First-principles data

compound & symmetry & case & method & remark & result \\
\hline
RuNi3Pt2 & Amm2 & - & SevenNet-0 (machine-learned potential) & - & bulk modulus 240 GPa \\
(001)-oriented Rb$_2$ZrCl$_2$I$_4$ surface & C2/m & 6.4 Å film & DFT (r2SCAN) & - & electron affinity 3.8 eV \\
Sc$_3$NiAu$_2$ & P4/mmm & point defect Pt$_\text{Ni}$, 1 in 4 & optPBE-vdW & - & density of states within about 0.4 eV of the Fermi level 0.830 states/eV per atom \\
(101)-oriented Ti$_3$Ru$_2$Pt surface & P4/mmm & 8.8 Å film & hybrid DFT (HSE06) & doubtful: it includes the strain energy of another functional's geometry & surface energy 2.5 J/m² \\
(10-10)-oriented PdSn surface & P6$_3$/mmc & 7.1 Å film & hybrid DFT (HSE06) & - & work function 4.3 eV \\
(11-20)-oriented TiCoAl$_2$ surface & R-3m & 8.3 Å film & DFT-PBEsol & - & density of states within about 0.2 eV of the Fermi level 1.022 states/eV per atom; spin polarisation near the Fermi level -14.85 %; largest spin moment on one atom 1.042 μB \\
(001)-oriented Sr$_4$IrPd surface & C2/c & 9.6 Å film & DFT-PBEsol & - & theoretical band gap 0.0 eV \\
(110)-oriented ScPdIn$_2$ surface & C2/m & 9.0 Å film & DFT-PBEsol & - & work function 4.0 eV \\
NiAu$_8$ & I4/mmm & - & DFT-PBEsol & - & volume 16 Å³ per atom \\
MgInBi & F-43m & (110) surface, 12.4 Å film & DFT (r2SCAN) & doubtful & work function 3.9 eV \\
Mo$_2$ZnO$_4$ & P-1 & neutral point defect V$_\text{Zn}$, 42-atom cell & r2SCAN+SOC & - & density of states within about 0.4 eV of the Fermi level 0.300 states/eV per atom \\
Zr$_2$Ti$_2$VC$_5$ & R-3m & point defect B$_\text{C}$ (next to 3 Ti and 3 Zr), 1 in 20 & DFT (r2SCAN) & - & density of states within about 0.4 eV of the Fermi level 0.252 states/eV per atom \\